Computed values

| Compound | Symmetry | System | Functional | Result |
|---|---|---|---|---|
| PNF2 | Cmc21 | substitutional germanium on the phosphorus site, site fraction 1/8 | HSE06+D3(BJ) | calculated widest gap in the density of states around EF 5.053 eV; calculated highest occupied to lowest unoccupied eigenvalue gap 1.594 eV; net spin magnetization integrated over the cell 1 μ_B; largest local magnetic moment (spin contribution) 0.577 μ_B |
| ordered Cd0.75Hg0.25S0.75Se0.25 | Cm | substitutional aluminum on the mercury site, site fraction 1/4 | DFT-r2SCAN | calculated widest gap in the density of states around EF 0.839 eV; calculated highest occupied to lowest unoccupied eigenvalue gap 0.000 eV |
| Ga3AlP4 | C2221 | In substituting for Al, 1 in 8 | DFT-r2SCAN | calculated widest gap in the density of states around EF 1.882 eV; calculated highest occupied to lowest unoccupied eigenvalue gap 1.882 eV |
| CuPN2 | I-42d | substitutional rhodium on the phosphorus site, dopant: Rh, 10% | DFT-HSE06 | calculated widest gap in the density of states around EF 1.674 eV; calculated highest occupied to lowest unoccupied eigenvalue gap 1.232 eV |